r2SCAN+rVV10 gives Li2WSe4 (I-4) a net magnetization of 0.00 μB per atom.
r2SCAN with the gap of HSE06, with independent particles gives Pt5P5HS5Cl2 (Cc) an extinction coefficient κ of the film at a wavelength of 248 nm of 1.64 and a refractive index n of the film at 248 nm of 2.78.